DFT results

Compound; Space group; System; Method; Remark; Result
L12 PdPt3; -; -; GGA-PBE; -; volume per atom 15.5 Å³ per atom
TiSnS4; P3m1; neutral Ti vacancy, 24-atom cell, from the pure elements; DFT-LDA; -; E_f 7.51 eV
tetragonal ordered CsTlBr0.5Cl2.5; I4mm; -; PBEsol+D3(BJ); -; ΔH_f -1.58 eV atom⁻¹
cubic iron aluminate (FeAl2O4); Fd-3m; -; vdW-DF-C09; -; maximum local spin moment 3.456 Bohr magnetons
TaMo2SnSe8; P-6m2; -; GGA-PBE; doubtful: it includes the strain energy of another functional's geometry; ΔH_f -0.46 eV atom⁻¹
orthorhombic SnPbGe2; Pmn21; -; GGA-PBEsol; -; ΔH_f 0.15 eV atom⁻¹
α-cristobalite-like carbon dioxide; P41212; (100) surface, 4.0 Å film; DFT-LDA; -; electron affinity χ 3.68 eV
α-germanium; -; (111) surface, 19.5 Å film, hydrogen-capped; r²SCAN; -; electron affinity χ 3.81 eV